Mo(110), with half a layer of O in threefold hollows (2×1), surface Mo atom (bonded to 2 O and 10 Mo, and to O of the adsorbate; 1.1 Å below the adsorbate-free surface's top heavy atom) beside intact adsorbed tricarbonyl(1,3-cyclohexadiene)ruthenium, coverage 0.89 per nm² by PBEsol ΔSCF on r²SCAN+rVV10 geometries (remark: its lab check passed, but had no case like this; at best metastable, as a reacted form is lower) -> BE(Mo 3d5/2) relative to the Fermi edge with single-line experimental calibration 228.31 eV, Mo 3d5/2 chemical shift referenced to the substrate's own Mo 3d5/2 line 0.42 eV
hexagonal La2O3 (space group P-3m1), interstitial Ta by r²SCAN with HSE06 band edges (remark: a lower state may be missing; spin-orbit coupling matters here, and is left out; less sure for a partly filled d or f shell; r2SCAN misplaces the host's 4f levels; a charge may not be stable; the host's gap may be too narrow) -> (3+/2+) CTL above the VBM 3.62 eV, (3+/2+) CTL below the CBM 1.66 eV, (2+/+) CTL above the VBM 3.80 eV, (2+/+) CTL below the CBM 1.49 eV
reaction 2 RuAl(s) + Ru(dmbd)(CO)3(g) → Al2O3(s) + 3 Ru(s) + 13/2 C(s) + 5/2 CH4(g), dmbd: 2,3-dimethylbutadiene by RPBE//rev-vdW-DF2 (remark: this method missed its lab check, putting depositions too far uphill) -> reaction energy (electronic) -8.08 eV, free energy change of the reaction at 200 °C, 1 bar of each gas -8.19 eV, free energy change of the reaction at 300 °C, 1 bar of each gas -8.19 eV, free energy change of the reaction at 400 °C, 1 bar of each gas -8.18 eV
reaction Rh(EtCp)(cod)(g) + 0.9911 chd(g) → Rh(s) + 2.743 cyclo[C(CHCH3)CHCHCHCH](g) + 1.746 CH4(g), chd: 1,3-cyclohexadiene, cod: 1,5-cyclooctadiene by ωB97M-V with measured sublimation enthalpies (remark: this method missed its lab check) -> enthalpy of reaction at 298 K 0.86 eV
amorphous InGaZnO4, In atom (neighbours O at 2.15, 2.15, 2.19, 2.19, 2.23 and 2.24 Å; nearest metal Ga at 2.96 Å; 4.83 Å from the defect) at an O vacancy (charge +1; the missing O was bonded to 1 In, 1 Ga and 1 Zn; nearest metals Ga at 1.7 Å, Zn at 2.1 Å, In at 2.2 Å, Zn at 2.8 Å and Zn at 3.0 Å) by HSE06 on r²SCAN geometries (remark: not checked against measurements; a learned potential made the glass; this method's Ga and In couplings were 30 to 70% too small in two measured radicals; the isotropic part lacks core polarization; this form is never the stable one in HSE06) -> isotropic hyperfine interaction with the indium-115 nucleus 32.3 MHz, principal ¹¹⁵In hyperfine coupling constant of least magnitude 31.0 MHz, principal value of A(¹¹⁵In) with the second-largest magnitude 31.0 MHz, largest-magnitude principal value of the ¹¹⁵In hyperfine tensor 35.0 MHz
bare monoclinic ZrO2(-111), ordered monolayer of the thiol C2H6S (R-SH → RS* + H*, R = ethyl, H* on a surface anion), 4.51 molecules per nm², 2 per cell by BEEF-vdW on rev-vdW-DF2 geometries (remark: not checked against measurements; protons moved, so the layer isn't quite the equation's product) -> energy of reaction per attached molecule starting from the unfunctionalised substrate and the gas (negative if downhill) -0.81 eV
AlN(0001) with NH2 (θ = 3/4) and NH3 (θ = 1/4) coadsorbed on separate top-layer Al atoms, Cl atom (bonded to Mo; one of 2 alike) of intact adsorbed MoO2Cl2, adsorbate coverage of 1.00 per nm² by HSE06 ΔSCF on r²SCAN+rVV10 geometries (remark: its lab check passed, but had no case like this; the slab has an unscreened polarization field; the slab's own field lowers the top's lines by roughly 0.55 eV against the substrate's; less sure, as electrons probably drifted into a level that the hole pulls down) -> Cl 2p3/2 binding energy (referenced to the vacuum level of the adsorbate-free surface, calibrated to one measured line) 202.95 eV
Dy2O3 (space group Ia-3), C on O's site by HSE06 (remark: the host's gap may be too narrow; 4f levels left out) -> acceptor ionization energy (0/-) 3.37 eV, (0/-) CTL below the CBM 2.10 eV, (-/2-) CTL above the VBM 4.10 eV, (-/2-) CTL below the CBM 1.37 eV